Formula  System  Theory  Remark  Result
gaseous In(OMe)2  name: dimethoxoindium  ωB97M-V//ωB97X-D3(BJ)  -  change in cation energy upon geometry optimization from the neutral structure -0.92 eV; energy of the optimised anion relative to the vertically formed anion -0.52 eV
gaseous CBr2I2  name: dibromodiiodomethane  ωB97M-V//ωB97X-D3(BJ)  -  cation relaxation energy (E_rearranged − E_neutral geometry) -0.31 eV; energy of the optimised anion relative to the vertically formed anion -0.68 eV
gaseous WCl4  name: tungsten tetrachloride  ωB97M-V//ωB97X-D3(BJ)  -  change in cation energy upon geometry optimization from the neutral structure -0.27 eV; energy of the optimised anion relative to the vertically formed anion -0.80 eV
gaseous AlH(PH3)  name: hydrido(phosphine)aluminium  ωB97M-V//ωB97X-D3(BJ)  -  change in cation energy upon geometry optimization from the neutral structure -0.42 eV; energy of the optimised anion relative to the vertically formed anion -0.05 eV
gaseous Zr(NMe2)  name: (dimethylamido)zirconium  ωB97M-V//ωB97X-D3(BJ)  a ground state's spin is unsure  cation relaxation energy (E_rearranged − E_neutral geometry) -0.10 eV
gaseous Zn(OH)(iPr-amd)  name: (N,N'-diisopropylacetamidinato)(hydroxo)zinc  ωB97M-V//ωB97X-D3(BJ)  -  change in cation energy upon geometry optimization from the neutral structure -0.18 eV
gaseous InBrI  name: bromoiodoindium  ωB97M-V//ωB97X-D3(BJ)  -  change in cation energy upon geometry optimization from the neutral structure -0.88 eV; energy of the optimised anion relative to the vertically formed anion -0.64 eV
gaseous FeBr(CO)4  name: bromotetracarbonyliron  ωB97M-V//ωB97X-D3(BJ)  a ground state's spin is unsure  change in cation energy upon geometry optimization from the neutral structure -0.27 eV
gaseous RhCp(C4H6)  name: (butadiene)(cyclopentadienyl)rhodium  ωB97M-V//ωB97X-D3(BJ)  -  change in cation energy upon geometry optimization from the neutral structure -0.50 eV
gaseous SnMe3(O2CH)  name: (formato)trimethyltin  ωB97M-V//ωB97X-D3(BJ)  -  change in cation energy upon geometry optimization from the neutral structure -1.42 eV
gaseous Ru(N2)  name: (dinitrogen)ruthenium  ωB97M-V//ωB97X-D3(BJ)  -  change in cation energy upon geometry optimization from the neutral structure -0.32 eV
gaseous PbMe  name: methyllead  ωB97M-V//ωB97X-D3(BJ)  -  change in cation energy upon geometry optimization from the neutral structure -0.03 eV; energy of the optimised anion relative to the vertically formed anion -0.04 eV
gaseous Si(SH)3  name: tris(sulfanyl)silicon  ωB97M-V//ωB97X-D3(BJ)  -  change in cation energy upon geometry optimization from the neutral structure -1.09 eV; energy of the optimised anion relative to the vertically formed anion -0.86 eV
gaseous CH3F  name: fluoromethane  ωB97M-V//ωB97X-D3(BJ)  -  change in cation energy upon geometry optimization from the neutral structure -0.63 eV
gaseous Te(tBu)2  name: bis(tert-butyl)tellurium  ωB97M-V//ωB97X-D3(BJ)  -  change in cation energy upon geometry optimization from the neutral structure -0.07 eV
gaseous Cu(acac)(SMe2)  name: (acetylacetonato)(dimethyl sulfide)copper  ωB97M-V//ωB97X-D3(BJ)  -  change in cation energy upon geometry optimization from the neutral structure -0.60 eV
gaseous IrH2Cl2  name: dichlorodihydridoiridium  ωB97M-V//ωB97X-D3(BJ)  -  change in cation energy upon geometry optimization from the neutral structure -0.21 eV; energy of the optimised anion relative to the vertically formed anion -0.23 eV
gaseous CI  name: iodomethylidyne radical  ωB97M-V//ωB97X-D3(BJ)  -  change in cation energy upon geometry optimization from the neutral structure -0.19 eV; energy of the optimised anion relative to the vertically formed anion -0.24 eV
gaseous SnBr2  name: tin dibromide  ωB97M-V//ωB97X-D3(BJ)  -  change in cation energy upon geometry optimization from the neutral structure -0.23 eV; energy of the optimised anion relative to the vertically formed anion -0.23 eV
gaseous Co(OMe)2  name: dimethoxocobalt  ωB97M-V//ωB97X-D3(BJ)  -  change in cation energy upon geometry optimization from the neutral structure -0.28 eV; energy of the optimised anion relative to the vertically formed anion -0.32 eV
gaseous ZrCl4(CO)  name: carbonyltetrachlorozirconium  ωB97M-V//ωB97X-D3(BJ)  -  change in cation energy upon geometry optimization from the neutral structure -1.04 eV; energy of the optimised anion relative to the vertically formed anion -0.71 eV
gaseous MoSF2  name: difluorosulfidomolybdenum  ωB97M-V//ωB97X-D3(BJ)  -  change in cation energy upon geometry optimization from the neutral structure -0.44 eV; energy of the optimised anion relative to the vertically formed anion -0.31 eV
gaseous BMe2(O2CH)  name: (formato)dimethylborane  ωB97M-V//ωB97X-D3(BJ)  -  change in cation energy upon geometry optimization from the neutral structure -1.13 eV
gaseous SiF3(hfac)  name: trifluoro(hexafluoroacetylacetonato)silane  ωB97M-V//ωB97X-D3(BJ)  -  cation relaxation energy (E_rearranged − E_neutral geometry) -0.60 eV; energy of the optimised anion relative to the vertically formed anion -1.16 eV